Computed values

According to PBEsol, trigonal cesium sodium zirconium fluoride CsNaZrF6 in P312 has a computed direct gap Eg,dir of 7.058 eV.
At the MACE-MPA-0 (machine-learned potential) level, hexagonal zinc indium gallium oxide Zn4InGaO7 in P63/mmc ((0001)-plane biaxial strain: +2.4%) shows a ΔE vs. the undeformed cell of 9.676 meV/atom and a ⟨σ∥⟩ (tension positive) of 5.032 GPa.
According to r2SCAN+SOC, orthorhombic Ba4P2O in Cmce has a volume of 31.9 Å³ per atom.
At the HSE06 level, trigonal magnesium zinc selenide MgZn5Se6 in P3m1 shows a computed VBM–CBM gap of 2.55 eV.
At the MACE-MPA-0 (machine-learned potential) level, rhombohedral La2OCl in R-3m (remark: without LO-TO splitting) shows a top zone-centre optical mode of 272 cm^-1.
At the PET-OMat-S (machine-learned potential) level, orthorhombic ordered Ga0.75Al0.25As0.5Sb0.5 in Pmm2 shows a volume of 26.8 Å³ per atom.
According to r2SCAN+rVV10, monoclinic ordered InGaTe2.5S0.5 in Cm has an effective mass of electrons of 0.18 mₑ.
At the MACE-MPA-0 (machine-learned potential) level, BaSrAu4 in Immm shows a volume of 28.1 Å³ per atom.